Calculated properties

Formula	System	Theory	Remark	NQCC C_Q for ¹⁷O [MHz]
gallium zinc oxide (amorphous, 1 Ga per 2 Zn)	O atom (bonded to 2 Ga and 1 Zn; 3.61 Å from the defect) (the lower in coupling of 2 such) at an O vacancy (charge +2; the missing O was bonded to 4 Zn; nearest metals Zn at 2.2 Å, Zn at 2.6 Å, Zn at 2.8 Å, Ga at 3.1 Å and Zn at 3.3 Å)	HSE06 on r2SCAN geometries	such values missed their lab check; a learned potential made the glass; includes a lasting rearrangement of the glass; the sign means little, as η is near 1	-4.27